Computed values

A neutral As vacancy (next to 1 As, 2 Au and 1 Ni) in NiAu3As8 (R-3) (24-atom cell, from the pure elements) was studied in optB88-vdW (remark: doubtful: it includes the strain energy of another functional's geometry), where its formation enthalpy equals 1.1 eV.
A neutral aluminum vacancy (Vac_Al) in Zr2VAl3 (R-3m) (24-atom host supercell, chemical potentials taken from the elemental phases) was studied in DFT (LDA), where its formation enthalpy equals 2.7 eV.
A neutral Li interstitial in BeB2C2 (Pmmn) (40-atom cell, from the pure elements) was studied in rev-vdW-DF2 (remark: doubtful: it includes the strain energy of another functional's geometry), where its formation enthalpy equals 0.1 eV.
Within DFT (r2SCAN), a neutral iron vacancy (V_Fe) in BaFeCoP2 (I-4m2) (25-atom host supercell, chemical potentials taken from the elemental phases) is found to have a formation enthalpy of 1.2 eV.
Within DFT-PBEsol, a neutral titanium vacancy (V_Ti) in Zr3Ti3Ge2Si (P31m) (27-atom host supercell, chemical potentials taken from the elemental phases) is found to have a formation enthalpy of 3.2 eV.
Within PET-OMat-S (machine-learned potential), a neutral carbon vacancy (V_C) in Hf2ZnC (R-3m) (28-atom host supercell, chemical potentials taken from the elemental phases) is found to have a formation enthalpy of 3.0 eV.
Within r²SCAN+SOC, a neutral copper-on-zirconium antisite defect (Cu_Zr) (site 2 of 2) in ZrCuGa (Imm2) (24-atom host supercell, chemical potentials taken from the elemental phases) (remark: doubtful: it includes the strain energy of another functional's geometry) is found to have a formation enthalpy of 2.3 eV.
Within DFT-PBEsol, a neutral oxygen vacancy (V_O) (site 1 of 4) in TeSO4 (Cc) (24-atom host supercell, chemical potentials taken from the elemental phases) is found to have a formation enthalpy of 2.8 eV.
A neutral Ni-on-Si antisite (site 7 of 8) in Ti6PtNiSi8 (Pm) (32-atom cell, from the pure elements) was studied in DFT-PBEsol, where its formation enthalpy equals -0.1 eV.
Within DFT-PBEsol, a neutral silver vacancy (V_Ag) (site 3 of 7) in AuAg14Bi (Amm2) (32-atom host supercell, chemical potentials taken from the elemental phases) is found to have a formation enthalpy of 0.8 eV.
A neutral tantalum vacancy (V_Ta) in TaTi5C4Si2 (P-3m1) (48-atom host supercell, chemical potentials taken from the elemental phases) was studied in DFT (r2SCAN), where its formation enthalpy equals 5.7 eV.
A neutral Pb-on-S antisite in MgPb2S2Se (P-3m1) (24-atom cell, from the pure elements) was studied in MACE-MPA-0 (machine-learned potential), where its formation enthalpy equals 3.0 eV.
Within hybrid DFT (HSE06), a neutral Sn-on-Pt antisite (5-fold site) in Ba2Pt3AgSn4 (P-4m2) (30-atom cell, from the pure elements) (remark: doubtful: it includes the strain energy of another functional's geometry) is found to have a formation enthalpy of 1.4 eV.
A neutral Se-on-Te antisite in SrLaTeSe (R3m) (28-atom cell, from the pure elements) was studied in r²SCAN+D3(BJ)-ATM, where its formation enthalpy equals -0.7 eV.
A neutral carbon vacancy (V_C) (site 3 of 3) in Sn3Si4C3 (P1) (30-atom host supercell, chemical potentials taken from the elemental phases) was studied in r²SCAN+D3(BJ)-ATM, where its formation enthalpy equals 1.0 eV.
Within vdW-DF2, a neutral phosphorus vacancy (V_P) (next to 2 Sc and 4 Y) in Y4ScP5 (I4/m) (30-atom host supercell, chemical potentials taken from the elemental phases) (remark: doubtful: it includes the strain energy of another functional's geometry) is found to have a formation enthalpy of 3.2 eV.